DFT results

With MACE-MPA-0 (machine-learned potential), we obtain for Pb2AlNbO6 in Fm-3m a longitudinal wave speed cL in a polycrystal of 5.611 km/s, a vt (polycrystal) of 3.034 km/s and a θD from elastic constants of 433.5 K.
Calculations on monoclinic GaAlIn₂S₂TeSe in Pm with DFT-PBEsol yield a longitudinal wave speed cL in a polycrystal of 3.241 km/s, a vt (polycrystal) of 1.963 km/s and a θD from elastic constants of 222.5 K.
With MACE-MPA-0 (machine-learned potential), we obtain for cubic RuKCs₂H₆ in Fm3̄m a longitudinal wave speed cL in a polycrystal of 3.216 km/s, a vt (polycrystal) of 1.689 km/s and a θD from elastic constants of 218.7 K.
With DFT (LDA), we obtain for cubic AlMoTaTi in F4̄3m a longitudinal wave speed cL in a polycrystal of 5.280 km/s, a vt (polycrystal) of 2.353 km/s and a θD from elastic constants of 316.3 K.
Calculations on tetragonal Na₄Fr₄TeSe₃ in I4mm with DFT-PBEsol yield a longitudinal wave speed cL in a polycrystal of 2.405 km/s, a vt (polycrystal) of 1.310 km/s and a θD from elastic constants of 132.7 K.
Calculations on orthorhombic AlHf₂Si₂ in Immm with DFT-PBEsol yield a longitudinal wave speed cL in a polycrystal of 5.430 km/s, a vt (polycrystal) of 3.122 km/s and a θD from elastic constants of 406.3 K.
With DFT-HSE06, we obtain for Sc2Zr2CoNiZn2 in I4mm a longitudinal wave speed cL in a polycrystal of 4.864 km/s, a vt (polycrystal) of 2.342 km/s and a θD from elastic constants of 303.8 K.
Calculations on cubic AgNi₄Nd in F4̄3m with MACE-MPA-0 (machine-learned potential) yield a longitudinal wave speed cL in a polycrystal of 4.635 km/s, a vt (polycrystal) of 2.419 km/s and a θD from elastic constants of 327.7 K.
Calculations on triclinic Ga₄In₂NP₄As in P1 with MACE-MPA-0+D3(BJ) (machine-learned potential) yield a longitudinal wave speed cL in a polycrystal of 5.049 km/s, a vt (polycrystal) of 2.680 km/s and a θD from elastic constants of 326.2 K.
Calculations on monoclinic ordered Ta₁.₅Nb₀.₅C in Pm with DFT-PBEsol yield a longitudinal wave speed cL in a polycrystal of 5.814 km/s, a vt (polycrystal) of 3.251 km/s and a θD from elastic constants of 450.7 K.
With DFT-PBEsol, we obtain for cubic ordered RuAl₀.₂₅Ga₀.₇₅ in Im3̄m a longitudinal wave speed cL in a polycrystal of 6.094 km/s, a vt (polycrystal) of 3.277 km/s and a θD from elastic constants of 459.6 K.
Calculations on tetragonal Ag₃ZnCa₆Ba₂ in I4mm with DFT-PBEsol yield a longitudinal wave speed cL in a polycrystal of 3.244 km/s, a vt (polycrystal) of 1.812 km/s and a θD from elastic constants of 189.8 K.
With DFT-PBEsol, we obtain for orthorhombic ordered Ta₀.₅Nb₀.₅W₂ in Cmm2 a longitudinal wave speed cL in a polycrystal of 4.957 km/s, a vt (polycrystal) of 2.555 km/s and a θD from elastic constants of 336.3 K.
With optPBE-vdW, we obtain for hexagonal SnNi₆Sb in P6̄m2 a longitudinal wave speed cL in a polycrystal of 5.007 km/s, a vt (polycrystal) of 2.489 km/s and a θD from elastic constants of 352.1 K.
Calculations on Cs3TeO4H in P-43m with MACE-MPA-0 (machine-learned potential) yield a longitudinal wave speed cL in a polycrystal of 2.689 km/s, a vt (polycrystal) of 1.456 km/s and a θD from elastic constants of 161.2 K.
With DFT-PBEsol, we obtain for monoclinic InAl₂Ti₆N₃ in C2/m a longitudinal wave speed cL in a polycrystal of 7.513 km/s, a vt (polycrystal) of 4.412 km/s and a θD from elastic constants of 614.2 K.
With DFT-PBEsol, we obtain for monoclinic Ga₃InSb₃As in Pm a longitudinal wave speed cL in a polycrystal of 4.011 km/s, a vt (polycrystal) of 2.264 km/s and a θD from elastic constants of 245.8 K.
Calculations on cubic PbCo₂Mn in Fm3̄m with PET-OMat-S (machine-learned potential) yield a longitudinal wave speed cL in a polycrystal of 4.427 km/s, a vt (polycrystal) of 2.329 km/s and a θD from elastic constants of 320.7 K.
With MACE-MPA-0 (machine-learned potential), we obtain for cubic Sc₆Ca₄O₁₃ in I4̄3m a longitudinal wave speed cL in a polycrystal of 5.980 km/s, a vt (polycrystal) of 2.603 km/s and a θD from elastic constants of 331.2 K.
Calculations on tetragonal Al₄Ir₆VTa in I4/mmm with DFT-PBEsol yield a longitudinal wave speed cL in a polycrystal of 5.505 km/s, a vt (polycrystal) of 3.082 km/s and a θD from elastic constants of 426.1 K.
Calculations on cubic HgNb₃ in Pm3̄n with SevenNet-0 (machine-learned potential) yield a longitudinal wave speed cL in a polycrystal of 4.713 km/s, a vt (polycrystal) of 2.019 km/s and a θD from elastic constants of 255.8 K.
Calculations on cubic CoMoNbTi in F4̄3m with SevenNet-l3i5 (machine-learned potential) yield a longitudinal wave speed cL in a polycrystal of 5.053 km/s, a vt (polycrystal) of 2.018 km/s and a θD from elastic constants of 274.6 K.
Calculations on cubic Cu₇Pd in Fm3̄m with MACE-MPA-0 (machine-learned potential) yield a longitudinal wave speed cL in a polycrystal of 4.745 km/s, a vt (polycrystal) of 2.378 km/s and a θD from elastic constants of 341.8 K.
With BEEF-vdW, we obtain for tetragonal TlAlK₂Te₄ in I4̄2m a longitudinal wave speed cL in a polycrystal of 2.537 km/s, a vt (polycrystal) of 1.441 km/s and a θD from elastic constants of 144.2 K.